{"compound": "low-density a-InGaZnO4 model with ρ = 4.75 g·cm⁻³", "system": "O atom (bonded to 1 In, 1 Ga and 1 Zn at 1.87 to 2.14 Å), melt-quench model no. 3, without defects", "method": "HSE06 on r2SCAN geometries", "remark": "such values missed their lab check; a learned potential made the glass", "quadrupole coupling C_Q of ¹⁷O [MHz]": 5.11}
{"compound": "wurtzite Al0.75Sc0.25N co-doped with Zn (2.08% of cation sites) and Si (2.08% of cation sites)", "system": "zero external stress, single Al34Sc12SiZnN48 SQS cell, lowest-lying free (unconstrained) switching path found, 48-f.u. cell", "method": "PBEsol", "remark": "not checked against measurements", "switching barrier [meV per formula unit]": 71.2}
{"compound": "(114)[1-10] symmetric tilt GB of C11b WSi2 with an interstitial F solute", "system": "areal solute density 1/0.82 nm⁻²", "method": "r²SCAN", "remark": "not checked against measurements", "segregation energy from an interstitial site in bulk WSi2 (negative if bound) (most stable site) [eV]": -3.63}
{"compound": "amorphous-phase Ga2O3", "system": "O atom (bonded to 3 Ga; 2.68 Å from the defect) at an O vacancy holding one H (charge -1; as H on metal; the missing O was bonded to 3 Ga; nearest metals Ga at 1.7 Å, Ga at 1.9 Å, Ga at 2.2 Å, Ga at 2.7 Å and Ga at 3.2 Å)", "method": "r²SCAN", "remark": "such values missed their lab check; a learned potential made the glass; metals trap two of the electrons, and in HSE06 such forms are almost never as stable as charge +1", "quadrupole coupling C_Q of ¹⁷O [MHz]": 5.81, "field-gradient asymmetry η": 0.59}
{"compound": "an O vacancy with added N near the interface of amorphous SiO2 on amorphous InGaZnO4", "system": "3.3 Å into the amorphous InGaZnO4 from interface 1", "method": "TASK", "remark": "one site in one model; a metastable level in HSE06; the glass itself may hold the carrier; the passivant doesn't stay bonded at the defect; includes a wider rearrangement of the stack; an unsure charge correction; its depth differs with its charge; the same calculation in HSE06 missed its lab check", "transition level above valence band of amorphous InGaZnO4 (+4/+3) [eV]": 1.76}
{"compound": "the gas-phase oxidative addition Rh(acac)(CO) + H2O → RhH(acac)(OH)(CO)", "system": "acac: acetylacetonate", "method": "PBE0-D3(BJ)//ωB97X-D3(BJ)", "remark": "the same calculation in ωB97M-V missed its lab check on transition metals' reaction enthalpies", "reaction enthalpy at 298 K [kJ/mol]": -25.3}
{"compound": "In-Ga-O in the amorphous phase (In:Ga at. ratio 3:1)", "system": "In atom (bonded to 5 O; 2.83 Å from the defect) at an O vacancy (charge 0; the missing O was bonded to 3 In; nearest metals In at 1.8 Å, In at 2.2 Å, In at 2.3 Å, In at 2.8 Å and Ga at 3.8 Å)", "method": "LAK on r2SCAN geometries", "remark": "such values missed their lab check, which had only other elements; a learned potential made the glass; the sign means little, as η is near 1", "quadrupole coupling C_Q of ¹¹⁵In [MHz]": 69}
{"compound": "decomposition of adsorbed CHCO to adsorbed CH and adsorbed CO on the Ru(0001) surface", "method": "RPBE//rev-vdW-DF2", "activation barrier from the adsorbed reactant [eV]": 0.26}
{"compound": "aqueous [CaF(H2O)7]⁺", "system": "dodecahedral, singlet", "method": "ωB97M-V/SMD//B3LYP-D4 with no outer waters", "Wiberg bond order from Ca to F": 0.04, "lowest Wiberg bond order from Ca to water": 0.04, "highest Wiberg bond order from Ca to water": 0.06}
{"compound": "6.25 cat.% La + 3.12 cat.% Ti co-doped tetragonal Hf0.5Zr0.5O2 (P42/nmc) with compensating O vacancies on 1.56% of O sites", "system": "0 GPa, Zr15Hf14La2TiO63 quasirandom supercell, single configuration", "method": "HSE06", "remark": "not checked against measurements; the tetragonal cell is distorted, and is tetragonal only on average", "shortest edge of the pseudocubic cell [Å]": 5.109, "middle edge of the pseudocubic cell [Å]": 5.129, "longest edge of the pseudocubic cell [Å]": 5.206}
{"compound": "SiC", "space_group": "P63mc", "system": "stacking fault (3,3) on (0001), 4H polytype, Zhdanov numbers counted towards the Si face, repeated every 55 Å", "method": "HSE06 on r2SCAN geometries", "computed band gap narrowing [eV]": 0.254, "valence band edge relative to the perfect crystal's [eV]": 0.013, "conduction band edge relative to the perfect crystal's [eV]": -0.241, "computed band gap without the fault [eV]": 3.139}
{"compound": "Si(001)-(2×1):Cl with a single Ge atom directly beneath the reaction site", "system": "reaction SiH4(g) + Cl* → H* + SiH3Cl(g) (exchange with a surface group; the two bonds swap partners) at a surface Si atom, A = 2.36 nm² per surface cell", "method": "ωB97M-V//r2SCAN+rVV10", "remark": "not checked against measurements", "adsorption energy before reaction (negative if bound) [eV]": -0.15, "reaction energy (from the separated reactants to the separated products) [eV]": -0.01, "reaction energy (from the separated reactants to the adsorbed products, before desorption) [eV]": -0.08}
{"compound": "cubic elemental rhodium (Rh)", "space_group": "No. 225", "system": "under [100] uniaxial compressive stress", "method": "RPBE", "remark": "not checked against measurements; in r2SCAN an instability sets in before the peak", "ideal compressive strength (first peak of the true stress) [GPa]": 28.1, "engineering compressive strain at the peak stress [%]": 12.5}
{"compound": "one Ir atom on suspended single-layer 1T-PtS2 with a closest-spaced pair of V_S, one per face", "method": "r2SCAN+rVV10", "remark": "not checked against measurements; the empty opening is metastable; a trap on the path costs more to leave; leaving the opening costs more", "barrier to pass through the sheet from where it lands [eV]": 1.56}
{"compound": "aqueous oxidation of the Si-Si bond of SiH2(OH)-SiH2CH3 (a cluster model of carbon-doped silicon) by peracetic acid", "system": "extra explicit H2O: 3, etchant: 1 mol/L, reaction type: multistep oxidation", "method": "r2SCAN-D4/SMD//B3LYP-D4", "remark": "this method missed its lab check", "Gibbs energy barrier at 25 °C (largest rise from the reactants or any minimum reached first) [kJ/mol]": 61.1, "log10 of the Eyring rate per bond in s⁻¹ (25 °C, 1 mol/L of etchant)": 2.1}
{"compound": "the reaction NiCl2* + SiCl3* → NiCl* + SiCl4* on Si-terminated NiSi2(111)", "method": "harmonic transition-state theory on RPBE//rev-vdW-DF2", "remark": "only an estimate, as no saddle converged; further bonds break past the saddle", "log10 of the backward rate constant in s⁻¹ (300 °C, per site at unit coverages)": 3.0}
{"compound": "gaseous CF2Br2", "system": "name: dibromodifluoromethane", "method": "ωB97X-D3(BJ)", "Hirshfeld charge on the C atom [e]": 0.13, "Hirshfeld charge on each F atom [e]": -0.07, "Hirshfeld charge on each Br atom [e]": 0.00}
{"compound": "tetragonal P42/nmc ZrO2 with Y substituting 12.5% of the cation sites and F substituting 6.25% of the anion sites", "system": "0 GPa, Zr28Y4O60F4 quasirandom supercell, single configuration", "method": "HSE06", "remark": "not checked against measurements; the tetragonal cell is distorted, and is tetragonal only on average", "shortest edge of the pseudocubic cell [Å]": 5.127, "middle edge of the pseudocubic cell [Å]": 5.134, "longest edge of the pseudocubic cell [Å]": 5.231}
{"compound": "clean TiN(100) surface", "system": "reaction MeSO3H → O3SMe* + H* (by O-H scission, with the H going to the surface's N; MeSO3H = methanesulfonic acid), 1.16 nm² supercell, gas pressure 10 Pa", "method": "transition-state theory on optB88-vdW//r2SCAN+rVV10", "remark": "r2SCAN+rVV10 missed its lab check on sticking probabilities; its electronic state is in doubt; no saddle was found; the product can fall back, so it assumes a further step that takes 1 s", "log10 of the net rate per site in s⁻¹, ignoring competing reactions (150 °C)": 4.4, "log10 of the net rate per site in s⁻¹, ignoring competing reactions (250 °C)": 4.4, "log10 of the net rate per site in s⁻¹, ignoring competing reactions (350 °C)": 4.0, "log10 of the net rate per site in s⁻¹, ignoring competing reactions (450 °C)": 1.7}
{"compound": "*MoOI2 → *MoI2 + *O on Mo3Si(110) (Si-terminated)", "method": "RPBE//rev-vdW-DF2", "remark": "the saddle has no imaginary mode on a rigid slab", "activation barrier from the adsorbed reactant [eV]": 0.84}
{"compound": "Si–C bond scission in Si(OSiH3)(OH)2-CH3, a molecular model of low-k organosilicate glass, via acidic hydrolysis with H3O⁺ in water", "system": "1 M etchant, +3 explicit H2O, dissociative route", "method": "DLPNO-CCSD(T)/CBS//B3LYP-D4 plus ωB97M-V/SMD solvation", "remark": "this method missed its lab check; probably too high, as the hydronium must stay beside the bond", "Gibbs energy barrier at 25 °C (largest rise from the reactants or any minimum reached first) [kJ/mol]": 185.1, "log10 of the Eyring rate per bond in s⁻¹ (25 °C, 1 mol/L of etchant)": -19.6}
{"compound": "amorphous multicomponent oxide with In, Ga and Zn cations in a mole ratio of 2:1:1", "system": "O atom (bonded to 2 In and 2 Zn; to 2 In and 1 Zn without the defect; 3.32 Å from the defect) at interstitial H (charge -1; as a hydroxyl; nearest metals In at 2.5 Å, In at 2.7 Å, Zn at 2.8 Å, Zn at 2.8 Å and In at 2.9 Å)", "method": "r²SCAN", "remark": "not checked against measurements; a learned potential made the glass; the structure isn't a minimum in HSE06; metals trap two of the electrons, and in HSE06 such forms are almost never as stable as charge +1; includes a lasting rearrangement of the glass; without the cell's charged background, about 0.2 eV higher per unit of positive charge; with the core hole its sign may differ", "initial-state O 1s binding-energy shift (relative to its element's mean in the defect-free film) [eV]": -0.04, "initial-state O 1s binding-energy shift (relative to the same atom without the defect) [eV]": 0.51}
{"compound": "gas-phase dissociative electron attachment e⁻ + GeCl(NMe2)2 → Ge(NMe2)2 + Cl⁻", "method": "r2SCAN-D4//ωB97X-D3(BJ)", "remark": "not checked against measurements", "thermochemical threshold energy at 0 K [eV]": -1.14}
{"compound": "amorphous multicomponent oxide with In, Ga and Zn cations in a mole ratio of 1:3:2", "system": "O atom (bonded to 2 Ga and 1 Zn; 3.49 Å from the defect) at interstitial H (charge -1; as H on metal; nearest metals Zn at 1.7 Å, Zn at 1.7 Å, Ga at 2.8 Å, Ga at 3.0 Å and Ga at 3.4 Å)", "method": "r²SCAN", "remark": "such values missed their lab check; a learned potential made the glass; usually not the lowest form at this charge", "quadrupole coupling C_Q of ¹⁷O [MHz]": 6.39, "field-gradient asymmetry η": 0.60}
{"compound": "one Sb atom on free-standing pristine monolayer 1T-PtSe2", "method": "RPBE on r2SCAN+rVV10 geometries", "remark": "the same calculation in r2SCAN+rVV10 missed its lab check; may not be converged; a lower state that displaces an atom of the sheet isn't counted", "binding energy (at its deepest site, against the free atom, positive if bound) [eV]": 0.42}
{"compound": "clean Si-Co-Si trilayer-terminated CoSi2(111)", "system": "C atom (bonded to 3 H and Si; one of 3 alike) of intact adsorbed SiMe3(OH), surface coverage 0.91 nm⁻²", "method": "RPBE ΔSCF on r2SCAN+rVV10 geometries", "remark": "not checked against measurements; the hole is probably overscreened in this small cell", "core-level C 1s binding-energy shift (relative to C bonded to 3 H and Si in gaseous SiMe3(OH), after adding the adsorbate-free surface's work function) [eV]": -0.10}
{"compound": "the first intermediate in the aqueous cleavage of the Si-O bond of Si(OH)2(O⁻)-OSiH3 (a cluster model of SiO2 in an alkali) by HF with H3O⁺", "system": "3 further explicit waters, etchant at 1 mol/L, its parts already together, associative path; at this point: adduct", "method": "B3LYP-D4/C-PCM", "Si-O distance (bond to the leaving group) [Å]": 1.766, "Si-F distance (new bond) [Å]": 1.745, "angle between the new bond and the bond to the leaving group [degrees]": 180}
{"compound": "aluminum in place of nickel at an asymmetric 52.2° Σ75 (3 -4 0)/(2 -11 10) grain boundary in NiAl with the CsCl structure", "system": "most favorable arrangement found at an antisite density of 1.63 nm⁻²", "method": "RPBE", "remark": "not checked against measurements; a lower structure may exist", "segregation energy from a substitutional site in bulk NiAl (negative if bound) (mean per antisite atom) [eV]": -1.53}
{"compound": "gas-phase reaction RuCpEt(CO)2 + NH3 → RuCp(NH2)(CO)2 + C2H6", "method": "r2SCAN-D4//PBE0-D3(BJ)", "remark": "not checked against measurements", "reaction enthalpy at 298 K [kJ/mol]": 21.3}
{"compound": "Si(100)-(2×1), with one Br on each dimer atom", "system": "one impact of a neutral 25 eV Ar atom, incident along the normal, on a line that passes 0.53 Å from Si 2.5 Å below the top and 1.39 Å from Si 3.8 Å below the top, slab at 0 K, depths below the host's highest atom, negative above it", "method": "r2SCAN molecular dynamics", "remark": "one trajectory, not a mean", "kinetic energy of the projectile (at 464.7 fs) [eV]": 1.64}
{"compound": "tetragonal (P42/nmc) phase of HfO2 doped with Al on 6.25% of cation sites, with 1.56% of the O sites vacant for charge compensation", "system": "+3% biaxial strain relative to the polar phase's (001) plane, lowest-energy orientation for this phase, one Hf30Al2O63 SQS cell", "method": "LDA", "remark": "the same calculation in r2SCAN+rVV10 missed its lab check; the tetragonal cell is distorted, and is tetragonal only on average", "energy relative to the monoclinic film [meV per formula unit]": 119.8}
{"compound": "gas-phase reaction Ti(CH3CH(CH3)O)4 → TiH(CH3CH(CH3)O)3 + CH3C(CH3)O", "method": "ωB97M(2)//PBE0-D3(BJ)", "remark": "not checked against measurements", "reaction enthalpy at 298 K [kJ/mol]": 201.1}